Ti6TlSb [Amm2] by r2SCAN meta-GGA → mass density 7.04 g/cc, formation energy ΔEcp relative to the most competing phases 15 meV per atom, atomisation energy per atom 4.34 eV atom⁻¹, DOS at the Fermi level 0.78 per eV per atom
Mn2ZnN [P63/mmc], no spin by r2SCAN meta-GGA → mass density 7.39 g/cc, atomisation energy per atom 3.07 eV atom⁻¹, DOS at the Fermi level 1.236 per eV per atom
BaCoSi2 [Cmcm, No. 63], NM calculation by r2SCAN meta-GGA → mass density 5.19 g/cc, atomisation energy per atom 4.23 eV atom⁻¹, DOS at the Fermi level 0.582 per eV per atom
La2Rh2Sn [C2/c] by r2SCAN meta-GGA → mass density 8.51 g/cc, formation energy ΔEcp relative to the most competing phases 6 meV per atom, atomisation energy per atom 5.28 eV atom⁻¹, DOS at the Fermi level 0.68 per eV per atom
La3MoO6 [R-3, No. 148] by r²SCAN+U → mass density 6.12 g/cc, formation energy ΔEcp relative to the most competing phases 45 meV per atom
zinc iodate (Zn(IO3)2) [P21, No. 4] by r²SCAN+U+rVV10 → mass density 5.38 g/cc; vs experiment: Zn(IO3)2 (phase not stated): density 5.063 g/cm³ (278 K)
Ti6GaSb [Pm-3, No. 200] by r2SCAN meta-GGA → mass density 5.83 g/cc, formation energy ΔEcp relative to the most competing phases 18 meV per atom, atomisation energy per atom 4.56 eV atom⁻¹, DOS at the Fermi level 0.97 per eV per atom
CsCl-type MgRh [Pm-3m] by r2SCAN meta-GGA → mass density 7.16 g/cc, atomisation energy per atom 4.04 eV atom⁻¹, DOS at the Fermi level 0.449 per eV per atom
Zn2PBr [I-42d, No. 122] by r2SCAN meta-GGA → mass density 4.28 g/cc, formation energy ΔEcp relative to the most competing phases 2 meV per atom, atomisation energy per atom 2.49 eV atom⁻¹
rosiaite-type manganese(II) antimonate by r²SCAN+U → mass density 5.96 g/cc, formation energy ΔEcp relative to the most competing phases 27 meV per atom
1T-platinum disulphide [P-3m1, No. 164] by r²SCAN+rVV10 → mass density 7.68 g/cc, formation energy ΔEcp relative to the most competing phases -98 meV per atom, atomisation energy per atom 4.54 eV atom⁻¹; vs experiment: density 7.66 g/cm³ (hexagonal, powder), cohesive energy 4.25 eV per atom (heats of formation)
SrZn2P2 [P-3m1] by r2SCAN meta-GGA → mass density 4.55 g/cc, formation energy ΔEcp relative to the most competing phases -98 meV per atom, atomisation energy per atom 3.14 eV atom⁻¹